Calculated properties

amorphous SiO2 of low density, one CO molecule, at one cell's lowest site, centred 3.05 Å from the nearest atom of the undisturbed glass, closest contact C to O 2.93 Å | rev-vdW-DF2 on r²SCAN+rVV10 geometries (remark: not checked against measurements; the glass is a bond-switching model) | solution energy (from the free gas, negative if bound) -0.23 eV
MoN (Pnma, orthorhombic), substitutional Ti on the Mo site (Ti_Mo) | r2SCAN (remark: not checked against measurements; the perfect host can distort, which makes this less sure) | solution energy (against bulk Ti and bulk Mo) -2.46 eV
Ni3Si (Pm-3m), C trapped at a vacancy of Ni, C next to 5 Ni, including the vacancy's formation, C taken from CH4 with release of H2, removed Ni referred to the pure element | r²SCAN+rVV10 on rescaled r²SCAN geometries (remark: not checked against measurements) | solution energy (without zero-point energy) 3.92 eV | solution energy (with zero-point energy from r2SCAN) 3.39 eV
interstitial Al in amorphous Ta4N, largest interstitial voids as initial sites, relaxed, arithmetic mean over sites | PBEsol on r²SCAN geometries (remark: not checked against measurements; a learned potential made the glass) | solution energy (against bulk Al) -0.38 eV
an extra Na atom in amorphous Nb2O5, charge +1, Fermi level at mid-gap, mean over cells' lowest sites | r2SCAN (remark: not checked against measurements; a learned potential made the glass) | solution energy (against bulk Na) -3.56 eV | solution energy (against a free Na atom) -4.64 eV
amorphous HfO2, one Kr atom, at one cell's lowest site, centred 0.72 Å from the nearest atom of the undisturbed glass, closest contact Kr to O 2.62 Å | r²SCAN on r²SCAN+rVV10 geometries (remark: not checked against measurements; a learned potential made the glass; bonds of the glass change) | solution energy (from the free gas, negative if bound) 2.49 eV
Ru (P63/mmc, hexagonal), interstitial C atom (C_i), lowest-energy site, C coordinated by 6 Ru, C from CH4 with H2 released | r²SCAN+rVV10 on rescaled r²SCAN geometries (remark: the same calculation in r2SCAN missed its lab check on heats of solution) | solution energy (without zero-point energy) 2.90 eV | solution energy (with zero-point energy from r2SCAN) 2.35 eV
Al3Sc (Pm-3m), Hf on Al's site | PBEsol on r²SCAN geometries (remark: not checked against measurements) | solution energy (against bulk Hf and bulk Al) 1.19 eV
Ir (Fm-3m, cubic), interstitial O atom (O_i), most favorable position, O 4-fold coordinated by Ir, with respect to O in gaseous O2 | r²SCAN+rVV10 on rescaled r²SCAN geometries (remark: the same calculation in r2SCAN missed its lab check on heats of solution) | solution energy (without zero-point energy) 2.20 eV | solution energy (with zero-point energy from r2SCAN) 2.27 eV
WSi2 (I4/mmm), Ni on W's site | PBEsol on r²SCAN geometries (remark: not checked against measurements; may not be converged with the cell's size) | solution energy (against bulk Ni and bulk W) 1.74 eV
SiCO glass without hydrogen (carbon content 9 at.%, represented by Si42C10O64), one Xe atom, at the minimum-energy site of one simulation cell, centre 3.43 Å from the closest atom of the guest-free glass, closest contact Xe···O = 3.47 Å | PBE0-D3(BJ) on r²SCAN+rVV10 geometries (remark: not checked against measurements; the glass is a bond-switching model) | solution energy (from the free gas, negative if bound) -0.43 eV
an extra Co atom in amorphous Al2O3, charge +1, Fermi level at mid-gap, mean over cells' lowest sites | DD-PBE0 on r²SCAN geometries (remark: not checked against measurements; a learned potential made the glass) | solution energy (against a free Co atom) -2.66 eV
Al2O3 glass, one Ne atom, at the minimum-energy site of one simulation cell, centre 2.51 Å from the closest atom of the guest-free glass, closest contact Ne···O = 2.57 Å | r²SCAN on r²SCAN+rVV10 geometries (remark: not checked against measurements; a learned potential made the glass) | solution energy (from the free gas, negative if bound) 0.36 eV
TaN (P-62m), F trapped at a vacancy of N, F next to 5 Ta, including the vacancy's formation, F taken from HF with release of H2, removed N referred to the pure element | RPBE on rescaled r²SCAN geometries (remark: not checked against measurements) | solution energy (without zero-point energy) 4.95 eV | solution energy (with zero-point energy from r2SCAN) 4.89 eV
interstitial Sb in amorphous Ta36Si14N50, largest interstitial voids as initial sites, relaxed, arithmetic mean over sites | r2SCAN (remark: not checked against measurements; a learned potential made the glass; the glass settled further at some sites) | solution energy (against bulk Sb) 2.29 eV
AlRh (Pm-3m, cubic), C at a vacancy trap on the Al sublattice, relative to the vacancy-free host, C adjacent to 1 Al and 4 Rh, CH4 as C source and H2 as by-product, pure Al as reservoir for the removed Al | RPBE on rescaled r²SCAN geometries (remark: not checked against measurements) | solution energy (without zero-point energy) 6.89 eV | solution energy (with zero-point energy from r2SCAN) 6.34 eV
phosphosilicate glass with one P to eight Si (modelled as Si32P4O74), one NH3 molecule, at one cell's lowest site, centred 2.22 Å from the nearest atom of the undisturbed glass, closest contact H to O 1.91 Å | r²SCAN+rVV10 (remark: not checked against measurements; the glass is a bond-switching model) | solution energy (from the free gas, negative if bound) -0.78 eV | zero-point correction to the solution energy 0.18 eV
TiB2 (P6/mmm), interstitial H, most stable site, H next to 1 B and 3 Ti, H taken from H2 gas | r²SCAN+rVV10 on rescaled r²SCAN geometries (remark: not checked against measurements) | solution energy (without zero-point energy) 1.50 eV | solution energy (with zero-point energy from r2SCAN) 1.61 eV
an extra Sn atom in hydrogenated amorphous silicon nitride (SiN:H) with 20% H, charge +3, Fermi level at mid-gap, mean over cells' lowest sites | HSE06 on r²SCAN geometries (remark: not checked against measurements; the glass is a bond-switching model; charge or spin leaves the guest in some cells; the guest binds to a flaw of the glass in some cells) | solution energy (against a free Sn atom) 2.33 eV
interstitial Li in amorphous Sc2O3, charge +1, Fermi level at the gap centre, ⟨lowest-energy site⟩ averaged over the simulation cells | DD-PBE0 on r²SCAN geometries (remark: not checked against measurements; a learned potential made the glass) | solution energy (against a free Li atom) -3.56 eV
an extra Pb atom in hydrogenated amorphous silicon carbonitride (SiCN:H) with 39% H, charge +1, Fermi level at mid-gap, mean over cells' lowest sites | PBEsol on r²SCAN geometries (remark: not checked against measurements; the glass is a bond-switching model; charge or spin leaves the guest in some cells) | solution energy (against bulk Pb) 2.43 eV | solution energy (against a free Pb atom) -0.92 eV
non-crystalline SiCN hydrogenated to 21 at.% H (cell formula Si46N32C26H28), one CO2 molecule, at the minimum-energy site of one simulation cell, centre 2.15 Å from the closest atom of the guest-free glass, closest contact O···H = 2.18 Å | r²SCAN+rVV10 (remark: not checked against measurements; the glass is a bond-switching model; for the intact gas, which may also react with the glass) | solution energy (from the free gas, negative if bound) -0.33 eV | zero-point correction to the solution energy 0.03 eV
Al2Au (Fm-3m, cubic), interstitial C atom (C_i), lowest-energy site, C coordinated by 4 Al and 1 Au, C referenced to diamond | r²SCAN+rVV10 on rescaled r²SCAN geometries (remark: not checked against measurements) | solution energy (without zero-point energy) 3.21 eV
Al2Cu (I4/mcm, tetragonal), substitutional Rh on the Cu site (Rh_Cu), element-rich limits at μ_i = μ_i(pure element) or where a vacancy formation energy reaches zero, other compounds neglected | RPBE on r²SCAN geometries (remark: not checked against measurements) | solution energy (Cu-rich, Rh from bulk Rh) -1.57 eV | solution energy (Al-rich, Rh from bulk Rh) -2.02 eV